DFT results

At the B2GP-PLYP-D3(BJ)//ωB97X-D3(BJ) level, gaseous WCl4(OH)⁻ (triplet, anion of: tetrachloro(hydroxo)tungsten) (remark: the singlet is spin-contaminated, so the true gap is probably about twice this) shows an electronic energy of the singlet relative to the triplet of 0.35 eV.

At the ωB97X-D3(BJ) level, gaseous AlFBr (name: bromofluoroaluminium) shows a zero-point energy of 0.088 eV.

According to r²SCAN with semicore states, an O atom (bonded to 1 In and 3 Zn at 1.94 to 2.20 Å) in amorphous indium-zinc oxide (1:5 In:Zn) (defect-free, quenched sample 1) (remark: such values missed their lab check; a learned potential made the glass) has a quadrupole coupling C_Q of ¹⁷O of -2.63 MHz.

According to RPBE//r²SCAN+rVV10, the reaction Si* + HCOOH(g) → Si(HCOO)* + H* (on O) at a top Si atom (originally bonded to 4 O) on amorphous SiO2 with 1.4 free OH per nm² (1.45 nm² cell) (remark: not checked against measurements; one patch of a glass that a learned potential made; the site is in a strained three-membered ring; the surface is metastable, as it has a lower form) has a reaction energy of the ligand's uptake of -0.54 eV.

According to ωB97M-V//ωB97X-D3(BJ), the gas-phase dissociation HfH(vinyl)3⁺ (rearranged) → HfH(vinyl)2⁺ + C2H3 (remark: not checked against measurements) has a dissociation energy at 0 K of 3.38 eV.

According to r2SCAN, oxygen trapped by the silicon vacancy in cubic Mo3Si (Pm-3n) (O next to 4 Mo, one Mo atom moved from its own site to a site of Si) (remark: not checked against measurements) has a binding energy of interstitial O to the vacancy (positive if they attract, without zero-point energy) of 2.20 eV and a binding energy of interstitial O to the vacancy (positive if they attract, with zero-point energy) of 2.22 eV.

At the r2SCAN level, rock-salt SnAs (Fm-3m) (remark: not checked against measurements) shows a Fermi surface area summed over both spins of 31.7 Å⁻², a mean Fermi velocity of 15.2 ×10⁵ m/s and a density of states at the Fermi level of 0.310 states/(eV atom).

According to transition-state theory on r²SCAN+rVV10, the reaction HfCp(NMe2)3 → C11H22HfN3* + H* (by C-H scission; HfCp(NMe2)3 = (cyclopentadienyl)tris(dimethylamido)hafnium) at a full inhibitor layer of 1-hexyne (bound by BuCCH → C6H9* + ½ H2; 5.4 per nm²), less one molecule per cell, on clean (110) surface of tungsten (1.48 nm² cell, gas at 10 Pa) (remark: not checked against measurements; a product has no bond to the surface, and might desorb; an unconfirmed saddle; with estimated vibrations) has a log10 of the net rate per site in s⁻¹, ignoring competing reactions (150 °C) of -27.0, a log10 of the net rate per site in s⁻¹, ignoring competing reactions (250 °C) of -23.2 and a log10 of the net rate per site in s⁻¹, ignoring competing reactions (350 °C) of -20.6.